formula  symmetry  system  theory  remark  substitution energy [eV]
Ta3Al2C  P4132  Zn substituting for Al, 1 in 8  PBEsol  -  0.20
trigonal hafnium titanium carbide (Hf₂TiC₃)  #164  Si substitutional on C (site 3 of 4), 1 in every 24 substituted  MS-PBEl  doubtful: it includes the strain energy of another functional's geometry  3.69